thermal atomic layer deposition of Ru on Ru(10-15) from Ru(Me-amd)2(CO)2 and Si2H6, with the metal precursor dosed first, doses: 10 Pa for 2 s then 100 Pa for 10 s, with 5 s purges, Me-amd: N,N'-dimethylacetamidinate by a mean-field microkinetic model on optB88-vdW//rev-vdW-DF2 (worse than guessing on published processes) (remark: this model missed its lab check; every site acts as a step edge in the model; the precursor already loosens a ligand as it lands; the model has no sink for the precursor's carbon, so any that stays limits growth; saturation is unsure, as dense layers rebuild the surface; no growth of Ru, with solid Ru2Si3 favoured; that may be false, as this functional puts deposition too far uphill) → net growth per cycle (GPC) of Ru at 200 °C 0.046 atoms/nm², net growth per cycle (GPC) of Ru at 300 °C 0.053 atoms/nm²